First-principles data

Within DFT (PBE), HfSn3O8 (P2/m, #10) (biaxial ε∥ = +2.4%, (001) plane) is found to have a CBM effective mass of 0.20 m_0.
Ge5SiN8 (F-43m, #216) (uniaxial [001] strain of +1%) was studied in DFT-LDA, where its CBM effective mass equals 0.37 m_0.
2H-WSSe (+2% biaxial strain in (0001), no Poisson relaxation) was studied in PBE+D3(BJ), where its CBM effective mass equals 0.55 m_0.
Na2TaNbO6 (Fm-3m, #225) (+2% [110] uniaxial strain, lateral dimensions fixed) was studied in DFT (PBEsol) (remark: doubtful), where its CBM effective mass equals 0.40 m_0.
MgTeO4 (Cmcm, #63) was studied in mBJ, where its CBM effective mass equals 0.64 m_0.
Within PW91, RbAgSe (I4/mmm, #139) is found to have a CBM effective mass of 0.42 m_0.
Within DFT (PBE), MgCdW2O8 (P2, #3) (uniaxial [001] strain of +2.4%) is found to have a CBM effective mass of 2.77 m_0.
Within PBE+D3, LiAlBr4 (P-4m2, #115) is found to have a CBM effective mass of 0.19 m_0.
Hf3Zr3N4O6 (Cm) was studied in r2SCAN meta-GGA (remark: doubtful), where its CBM effective mass equals 0.96 m_0.
Within mBJ, Pb2ZrTiO6 (P4/mmm, #123) (remark: doubtful) is found to have a CBM effective mass of 0.92 m_0.
As measured, Si3N4 (amorphous) has an electron mass of 0.5 m_e (film, approximate value). β-Si3N4 was studied in DFT (PBEsol), where its CBM effective mass equals 0.49 m_0.
Zr3Si3N8 (R3) (on the lattice of Zr3Ge3N8) was studied in BLYP, where its CBM effective mass equals 1.10 m_0.
Within r2SCAN meta-GGA, Y2ScIn3N6 (C2) (+2.4% uniaxial strain along [001]) is found to have a CBM effective mass of 0.19 m_0.
Sn2GeSi3N8 (Pm) was studied in DFT-LDA, where its CBM effective mass equals 0.36 m_0.
InGa3O6 (Cm, #8) was studied in DFT-LDA, where its CBM effective mass equals 0.20 m_0.
Within DFT (PBE), double perovskite Na2LiAlH6 (uniaxial [110] strain of -1%) (remark: doubtful) is found to have a CBM effective mass of 0.55 m_0.
CdZnSSe (P3m1) was studied in DFT-LDA, where its CBM effective mass equals 0.09 m_0.
Ag2InGaO4 (C2/m, #12) was studied in DFT (PBEsol), where its CBM effective mass equals 0.30 m_0.
Within DFT (PBEsol), PbZr3O4Cl6 (Fm-3m, #225) (under 12 GPa) is found to have a CBM effective mass of 0.48 m_0.
SnSi7C8 (Pm, #6) (applied [010]–[100] shear of +3%) was studied in GFN1-xTB (tight binding), where its CBM effective mass equals 0.54 m_0.
Ga5AlP6 (Pm) (+3% biaxial strain in the (001) plane, other dimensions held) was studied in DFT (PBEsol), where its CBM effective mass equals 0.19 m_0.
Within DFT-LDA, SnSiO4 (P21) is found to have a CBM effective mass of 0.53 m_0.
WMoSe2Te2 (P-6m2, #187) was studied in r2SCAN+rVV10, where its CBM effective mass equals 0.68 m_0.
KTcO4 (I41/a, #88) (under 3 GPa) was studied in r2SCAN meta-GGA, where its CBM effective mass equals 2.59 m_0.
InGa4AlAs6 (R3) (on the lattice of InGa4AlP6) was studied in DFT (PBEsol), where its CBM effective mass equals 0.10 m_0.
Within DFT (PBE), BaPbTi2O6 (Fm-3m) is found to have a CBM effective mass of 0.60 m_0.
layered Li2MnO3 (C2/m) (+3% biaxial strain in the (001) plane) was studied in mBJ (remark: doubtful: the k-points may have missed a band edge, or a crossing of bands), where its CBM effective mass equals 4.45 m_0.
LiBiO2 (R-3m, #166) was studied in DFT (PBE), where its CBM effective mass equals 0.37 m_0.
Within r2SCAN meta-GGA, Mg3Cd2Zn3O8 (P3m1) is found to have a CBM effective mass of 0.24 m_0.
orthorhombic SrZrO3 (Pnma, #62) (uniaxial [010] strain of -2%) was studied in r2SCAN meta-GGA, where its CBM effective mass equals 0.68 m_0.
Sr2HfTiO6 (P4/mmm, #123) (under 6 GPa) was studied in DFT (PBEsol) (remark: doubtful), where its CBM effective mass equals 0.62 m_0.
AgLiZnS2 (I-4m2, #119) was studied in DFT (PBEsol), where its CBM effective mass equals 0.11 m_0.